Calculated properties

HSE06+D3(BJ) predicts that Sr3In2O4Te2 (R-3m) (at 4.5 GPa) (remark: doubtful: it relaxed to a cell whose proportions differ from the given one's by over 8%) has a calculated bandgap energy of 0.0 eV. PBEsol gives Si₃As₄ (P-43m, no. 215) (ε_[111] = -1.5%, uniaxial) (remark: without LO-TO splitting) a highest phonon wavenumber at q = 0 (without LO–TO splitting) of 427 1/cm. PBEsol gives Rh₄Fe (R-3m, no. 166) (under 4 GPa) a unit-cell parameter a of 2.644 Å, a lattice constant c of 32.06 Å, a D_calc of 12.00 g/cm^3, an average nearest-neighbour interatomic distance of 2.589 Å, a distance from rhodium to the closest atom in its first coordination shell of 2.553 Å and a distance from Rh to its farthest first-shell neighbor of 2.689 Å. PBEsol gives TaMo₂BC (Pmc2₁, no. 26) a unit-cell parameter a of 3.040 Å, a lattice constant b of 6.109 Å, a lattice constant c of 6.159 Å, a D_calc of 11.49 g/cm^3 and an average nearest-neighbour interatomic distance of 2.315 Å. r2SCAN predicts that MgGa6Al (P4/mmm) (at 5 GPa) has a near-Fermi-level density of states (DOS, window half-width ≈ 0.2 eV) of 0.336 states/eV per atom. r2SCAN predicts that TaTi₃SiC₂ (Cmcm, no. 63) has a cell volume per atom of 13 Å3/atom. LDA gives Al₃Cu₄ (I4/mmm, no. 139) a heat of formation of -0.2 eV per atom. r2SCAN predicts that Cr7Ge (Pm-3) has an incompressibility of 258 GPa.